Q: What does DFT-PBEsol give for Cs₂LiVO₄ (cesium lithium vanadium oxide) (space group Cmc2₁, No. 36) ((001)-plane biaxial strain: -1%)?
A: The me* is 3.58 m0.

Q: What does PBEsol+D3 give for ordered GaP₀.₅As₀.₅ (space group Pmn2₁, No. 31) (+2% (001) biaxial strain, out-of-plane dimension fixed)?
A: The me* is 0.05 m0.

Q: What does DFT-PBE give for Al3 As6 B2 Ga1 (space group Cm, No. 8)?
A: The me* is 0.22 m0.

Q: What does DFT-PBEsol give for zinc-blende AlAs (space group F-43m, No. 216) (+1.5% [111] uniaxial strain, lateral dimensions fixed)?
A: The me* is 0.32 m0.
In the lab, unstrained AlAs (zinc blende, F-43m) shows an electron mass of 0.71 m_e (density-of-states).

Q: What does DFT-r2SCAN give for a sheet of ScGeBiS4?
A: The me* is 0.48 m0.

Q: What does DFT (LDA) give for MgCd2S3 (space group Pmn21)?
A: The me* is 0.17 m0.

Q: What does DFT-PBE give for Zr3HfO8 (space group P4/mmm)?
A: The me* is 0.85 m0.

Q: What does LAK give for ScNbO4 (space group Cmmm)?
A: The me* is 0.89 m0.

Task: estimate the DFT (LDA) result for SrPbSnTiO6 (space group I-4).
Answer: me* 0.62 m0

Task: estimate the DFT-PBE result for C2 Hf1 Si1 (space group P3m1, No. 156) (+2% [0001] uniaxial strain, lateral dimensions fixed).
Answer: me* 0.36 m0

Q: What does DFT-PBE give for Li1 Na1 Nb1 O6 Ta1 (space group C2, No. 5) ((100)-plane biaxial strain: -1%) (remark: doubtful)?
A: The me* is 3.17 m0.

Task: estimate the rVV10 result for Pb1 S1 Se1 Sn1 (space group Pmc2₁, No. 26).
Answer: me* 0.20 m0